Calculated properties

Ge3In2Te6 (R-3m), on the lattice of Ge3Bi2Te6
functional: r2SCAN+rVV10
average nearest-neighbor distance: 2.951 Å
average distance from the In site to its 6 nearest neighbors: 3.040 Å

F<sub>6</sub>RbRuTl (F-43m, #216), lattice parameters set to KTlRuF<sub>6</sub> values
functional: r²SCAN
average nearest-neighbor distance: 2.162 Å
average distance from the Rb site to its 12 nearest neighbors: 2.975 Å

CrMn<sub>8</sub> (I4/mmm, #139), lattice parameters set to CrNi<sub>8</sub> values
functional: r²SCAN
remark: doubtful: a missing or small moment may come from starting with too little spin, or none
average nearest-neighbor distance: 2.426 Å
average distance from the Mn site to its 12 nearest neighbors: 2.474 Å

Al<sub>3</sub>Au<sub>4</sub>La (P4/mmm, #123), lattice parameters set to LaAu<sub>4</sub>Ga<sub>3</sub> values
functional: r²SCAN
average nearest-neighbor distance: 2.682 Å
first-shell ⟨d⟩ at the Al site: 2.617 Å

S<sub>4</sub>Se<sub>2</sub>TiV<sub>2</sub> (P3m1, #156), lattice parameters set to V<sub>2</sub>CrS<sub>4</sub>Se<sub>2</sub> values
functional: rev-vdW-DF2
average nearest-neighbor distance: 2.407 Å
average distance from the Ti site to its 6 nearest neighbors: 2.519 Å

Na2FeGeS4 (C2), spins 120° spiral
functional: PBEsol
average nearest-neighbor distance: 2.384 Å

Hg2Cd3Te5 (R3m), on the lattice of Hg2Zn3Te5
functional: HSE06
average nearest-neighbor distance: 2.733 Å
average distance from the Cd site to its 4 nearest neighbors: 2.732 Å

Al<sub>4</sub>As<sub>3</sub>InN<sub>2</sub> (R3m, #160), lattice parameters set to InAl<sub>4</sub>N<sub>2</sub>P<sub>3</sub> values
functional: r²SCAN
average nearest-neighbor distance: 2.101 Å
average distance from the As site to its 4 nearest neighbors: 2.344 Å

Se<sub>6</sub>Sn<sub>2</sub>V (C2/m, #12), ε = +3% along [010], all other strain components zero
functional: r2SCAN+D3(BJ)
average nearest-neighbor distance: 2.623 Å
minimum first-shell distance around V: 2.536 Å
longest V–neighbour distance in the first coordination sphere: 2.589 Å

AgCoO<sub>6</sub>Y<sub>2</sub> (R-3, #148), lattice parameters set to Y<sub>2</sub>CoCuO<sub>6</sub> values
functional: r²SCAN
average nearest-neighbor distance: 1.925 Å
average distance from the Ag site to its 6 nearest neighbors: 2.075 Å

tritungsten carbide (W<sub>3</sub>C) (Pnma, #62), lattice parameters set to Cr<sub>3</sub>C values
functional: r²SCAN
average nearest-neighbor distance: 2.026 Å
average distance from the W site to its 2 nearest neighbors: 2.037 Å

α-titanium (P6<sub>3</sub>/mmc, #194), shear strain of +2.25% between the [0001] and [11-20] directions
functional: r²SCAN
average nearest-neighbor distance: 2.847 Å
minimum first-shell distance around Ti: 2.847 Å
longest Ti–neighbour distance in the first coordination sphere: 2.935 Å

Au3Cu (Pm-3m), +2% biaxial strain in the (110) plane, other dimensions held
functional: r²SCAN
average nearest-neighbor distance: 2.838 Å
minimum first-shell distance around Cu: 2.838 Å
longest Cu–neighbour distance in the first coordination sphere: 2.895 Å

In<sub>2</sub>NZr<sub>6</sub> (P4/mmm, #123), ε = +1% along [110], all other strain components zero
functional: r²SCAN
average nearest-neighbor distance: 2.670 Å
minimum first-shell distance around Zr: 2.257 Å
longest Zr–neighbour distance in the first coordination sphere: 3.208 Å

niobium monoxide (NbO) (Pm-3m, #221), shear strain of +6.75% between the [001] and [110] directions
functional: r²SCAN
average nearest-neighbor distance: 2.109 Å
minimum first-shell distance around Nb: 2.109 Å
longest Nb–neighbour distance in the first coordination sphere: 2.110 Å

In<sub>3</sub>N<sub>2</sub>Sb (P31m, #157), ε = +2% along [0001], all other strain components zero
functional: r²SCAN
average nearest-neighbor distance: 2.302 Å
minimum first-shell distance around N: 2.154 Å
longest N–neighbour distance in the first coordination sphere: 2.345 Å

ClCs<sub>2</sub>I<sub>3</sub>Sr (Immm, #71), lattice parameters set to Cs<sub>2</sub>CaClI<sub>3</sub> values
functional: r²SCAN
average nearest-neighbor distance: 3.219 Å
average distance from the Sr site to its 2 nearest neighbors: 2.702 Å

S<sub>4</sub>Se<sub>2</sub>Te<sub>2</sub>V<sub>3</sub>W (P3m1, #156), lattice parameters set to WMo<sub>3</sub>S<sub>4</sub>Se<sub>2</sub>Te<sub>2</sub> values
functional: r2SCAN+D3(BJ)
average nearest-neighbor distance: 2.467 Å
average distance from the V site to its 6 nearest neighbors: 2.505 Å

Bi<sub>2</sub>LiNaS<sub>4</sub> (P2/m, #10), lattice parameters set to LiNaBi<sub>2</sub>Se<sub>4</sub> values
functional: PBEsol
average nearest-neighbor distance: 2.889 Å
average distance from the S site to its 6 nearest neighbors: 2.925 Å

AlAuMnNi (Pmmm, #47), lattice parameters set to MnRhNiAl values
functional: PBEsol
average nearest-neighbor distance: 2.529 Å
average distance from the Au site to its 14 nearest neighbors: 2.715 Å

BaO<sub>8</sub>Se<sub>2</sub>Tl<sub>2</sub> (R-3m, #166), shear strain of +1.8% between the [0001] and [11-20] directions
functional: HSE06
average nearest-neighbor distance: 1.903 Å
minimum first-shell distance around O: 1.639 Å
longest O–neighbour distance in the first coordination sphere: 1.643 Å

S<sub>2</sub>Se<sub>2</sub>SnZr (P-4, #81), (110) biaxial strain, ε<sub>∥</sub> = +2.4%, ε<sub>⊥</sub> = 0
functional: r²SCAN
average nearest-neighbor distance: 2.471 Å
minimum first-shell distance around S: 2.410 Å
longest S–neighbour distance in the first coordination sphere: 2.428 Å

ZrNb3Se8 (R-3m), +2.4% biaxial strain in the (0001) plane, other dimensions held
functional: r2SCAN+rVV10
average nearest-neighbor distance: 2.634 Å
minimum first-shell distance around Se: 2.628 Å
longest Se–neighbour distance in the first coordination sphere: 2.685 Å

body-centered cubic silver orthophosphate, (001) biaxial strain, ε<sub>∥</sub> = +2.25%, ε<sub>⊥</sub> = 0
functional: HSE06
average nearest-neighbor distance: 1.877 Å
minimum first-shell distance around O: 1.551 Å
longest O–neighbour distance in the first coordination sphere: 1.551 Å

RbIrSbO6 (P312), +1.8% shear strain between [11-20] and [0001]
functional: r²SCAN
average nearest-neighbor distance: 2.055 Å
minimum first-shell distance around Sb: 2.005 Å
longest Sb–neighbour distance in the first coordination sphere: 2.006 Å

NbSiSe (P4/nmm), +1.6% biaxial strain in the (001) plane, other dimensions held
functional: r2SCAN+D3(BJ)
average nearest-neighbor distance: 2.605 Å
minimum first-shell distance around Se: 2.728 Å
longest Se–neighbour distance in the first coordination sphere: 2.728 Å

NiPb4 (P3121), on the lattice of NiSn4
functional: r²SCAN
average nearest-neighbor distance: 2.701 Å
first-shell ⟨d⟩ at the Pb site: 2.964 Å

Cd<sub>5</sub>SeTe<sub>4</sub> (I-4, #82), shear strain of +4.5% between the [110] and [001] directions
functional: r²SCAN
average nearest-neighbor distance: 2.750 Å
minimum first-shell distance around Cd: 2.670 Å
longest Cd–neighbour distance in the first coordination sphere: 2.858 Å

B2 AlPd, ε = +1% along [111], all other strain components zero
functional: r²SCAN
average nearest-neighbor distance: 2.646 Å
minimum first-shell distance around Al: 2.646 Å
longest Al–neighbour distance in the first coordination sphere: 2.669 Å

Pb<sub>2</sub>SeTe, isolated sheet
functional: PBEsol
average nearest-neighbor distance: 2.887 Å
vertical distance between the top and bottom atoms: 3.097 Å
unit-cell edge length a: 4.442 Å
b-axis lattice constant: 4.465 Å
first-shell ⟨d⟩ at the Pb site: 2.963 Å

In6Al3GaP10 (Pm), -4.5% biaxial strain in the (100) plane, other dimensions held
functional: HSE06
average nearest-neighbor distance: 2.362 Å
minimum first-shell distance around Ga: 2.287 Å
longest Ga–neighbour distance in the first coordination sphere: 2.398 Å

Lu<sub>2</sub>NiO<sub>6</sub>Zn (C2/m, #12), lattice parameters set to La<sub>2</sub>NiZnO<sub>6</sub> values
functional: PBEsol
average nearest-neighbor distance: 1.999 Å
average distance from the Lu site to its 5 nearest neighbors: 2.269 Å